| crystal | symmetry | theory | theoretical density [g/cc] | ΔE vs. competing phases [meV atom⁻¹] | cohesive energy of the solid [eV/atom] |
|---|---|---|---|---|---|
| Y16NiW7O48 | P1, #1 | r²SCAN | 6.31 | 45 | 6.82 |